Calculated properties

Q: What does revTPSS give for Mn3Mo in Immm (remark: doubtful: it includes the strain energy of another functional's geometry)?
A: The formation enthalpy is 0.3 eV per atom.

Task: estimate the r²SCAN result for Au2TiSe3 in Imm2.
Answer: mean atomic volume 25 Å3/atom

Q: What does r²SCAN give for orthorhombic RuAsP in Pmn21?
A: The calculated smallest valence-to-conduction band gap at the same k-point is 1.042 eV.

Q: What does HSEsol give for tetragonal Au2Ag3 in I4/mmm (pressure: 3 GPa)?
A: The calculated bandgap energy is 0.0 eV.

Task: estimate the GGA-PBEsol result for cubic Ca2PdAu in Fm-3m.
Answer: electrical resistivity at 300 K 12 μΩ cm

Task: estimate the LDA result for hexagonal Ti4RuAlN2 in P-6m2 (remark: doubtful: it includes the strain energy of another functional's geometry).
Answer: formation enthalpy -1.4 eV per atom

Q: What does r²SCAN give for tetragonal W2TiB2 in P4/mbm?
A: The formation enthalpy is -0.6 eV per atom.

Task: estimate the HSE result for CuAuSn in I4mm.
Answer: average DOS within approximately ±0.2 eV of the Fermi level 0.241 states/eV per atom, GH 19.72 GPa, VRH Young's modulus 55.30 GPa, second-order elastic constant C11 91.94 GPa, second-order elastic constant C12 86.48 GPa and second-order elastic constant C13 75.93 GPa

Q: What does DD-RSH-CAM+SOC give for monoclinic ordered PbZnSe0.5S0.5Te in Pm?
A: The calculated smallest valence-to-conduction band gap at the same k-point is 1.520 eV.

Q: What does LAK give for trigonal Ca2CdO3 in P-3m1?
A: The formation enthalpy is -2.6 eV per atom.

Task: estimate the HSE result for tetragonal WZn2Ga in P4/mmm (remark: without LO-TO splitting).
Answer: highest-frequency Γ mode without LO–TO splitting 228 cm^-1

Task: estimate the GAM result for BaSrAgBi in F-43m (remark: without LO-TO splitting).
Answer: highest-frequency Γ mode without LO–TO splitting 95 cm^-1

Task: estimate the PET-OMat-S (machine-learned potential) result for NbRh2Al3 in P4/mmm.
Answer: GH 85.88 GPa, VRH Young's modulus 220.0 GPa, second-order elastic constant C11 290.0 GPa, second-order elastic constant C12 94.56 GPa, second-order elastic constant C13 127.5 GPa and second-order elastic constant C33 230.2 GPa

Q: What does optB86b-vdW give for double perovskite La2FeCoO6 in R-3?
A: The calculated bandgap energy is 0.2 eV.

Q: What does PBE0 give for tetragonal CsCaP in P4/nmm (pressure: 2 GPa)?
A: The calculated bandgap energy is 3.6 eV.

Q: What does mTASK give for trigonal Ca2GeTe3 in P-3m1 (remark: doubtful)?
A: The hole eff. mass (directional harmonic avg.) is 0.866 m0.

Task: estimate the GGA-PBEsol result for VFeSb in P63/mmc (-3% uniaxial strain along [1-100]) (remark: doubtful).
Answer: spin polarisation near the Fermi level 6.50 % and maximum site-projected spin moment 0.212 Bohr magnetons

Task: estimate the GGA-PBEsol result for hexagonal ZrRuZn in P-62m.
Answer: lowest q = 0 optical phonon frequency ν_opt (minus sign if imaginary) 67.36 cm^-1, phonon-limited in-plane resistivity ρab at room temperature 110.3 μΩ cm, c-axis resistivity due to electron-phonon scattering at room temperature 68.81 μΩ cm, λe-ph 0.910 and electron mean free path at room temperature 2.092 nm

Q: What does r²SCAN give for trigonal SrCr2F6 in P-31m?
A: The calculated bandgap energy is 0.0 eV.

Q: What does HSE03 give for hexagonal Zr4SbC2As in P-6m2 (remark: doubtful: the average over energy may be far from the value at the Fermi level itself, and can even change the other way)?
A: The average DOS within approximately ±0.2 eV of the Fermi level is 0.466 states/eV per atom.

Q: What does GGA-PBEsol give for trigonal MgBe2As2 in P-3m1?
A: The mean atomic volume is 16 Å3/atom.

Task: estimate the r²SCAN result for Li3Ga in Fm-3m (-2.4% biaxial strain in the (110) plane).
Answer: average DOS within approximately ±0.2 eV of the Fermi level 0.364 states/eV per atom, mean Fermi velocity ⟨vF⟩ 8.703 10⁵ m/s, elastic strain energy 4.013 meV per atom and average in-plane stress (σxx + σyy)/2 (tensile > 0) -1.829 GPa

Q: What does optB86b-vdW give for As2S2Te in R3m?
A: The CBM effective mass is 0.20 m0.

Task: estimate the HSE result for trigonal ordered Ga0.75Al0.25P0.5Sb0.5 in P3m1 (remark: without LO-TO splitting).
Answer: highest-frequency Γ mode without LO–TO splitting 434 cm^-1